DFT results

## interstitial H in amorphous In-Ga-Zn oxide (In:Ga:Zn = 10:1:1), charge -1, with H bonded to In at 1.74 Å, Zn at 2.19 Å, and 2.75 Å from the nearest O
DFT (r2SCAN) results
remark: a learned potential made the glass; this method's wavenumbers just missed their lab check
highest H vibrational frequency in the harmonic approximation: 1657 cm-1
q_Bader(H): -0.37 e

## one H atom captured in an O vacancy in a-GaSnZnO_x (Ga:Sn:Zn = 1:2:4), charge -1, with H bonded to Ga at 1.66 Å, Zn at 1.74 Å, and 2.61 Å from the nearest O
DFT (r2SCAN) results
remark: a learned potential made the glass; this method's wavenumbers just missed their lab check
highest H vibrational frequency in the harmonic approximation: 1623 cm-1
q_Bader(H): -0.44 e

## interstitial H in amorphous In-Y-O with an In/Y atomic ratio of 5/1, charge -1, with H bonded to In at 1.88 Å, In at 1.89 Å, and 2.50 Å from the nearest O
DFT (r2SCAN) results
remark: a learned potential made the glass; this method's wavenumbers just missed their lab check
highest H vibrational frequency in the harmonic approximation: 1486 cm-1
q_Bader(H): -0.45 e

## O vacancy holding one H in amorphous Sn-Zn oxide (Sn:Zn = 1:1), charge -1, with H bonded to Sn at 1.79 Å, Sn at 2.18 Å, and 2.48 Å from the nearest O
DFT (r2SCAN) results
remark: a learned potential made the glass; this method's wavenumbers just missed their lab check
highest H vibrational frequency in the harmonic approximation: 1588 cm-1
q_Bader(H): -0.46 e

## H_i in a-In-Ga-Mg-O (In:Ga:Mg = 1:1:1), charge -1, with H bonded to In at 1.83 Å, In at 2.10 Å, and 2.62 Å from the nearest O
DFT (r2SCAN) results
remark: a learned potential made the glass; this method's wavenumbers just missed their lab check
highest H vibrational frequency in the harmonic approximation: 1511 cm-1
q_Bader(H): -0.46 e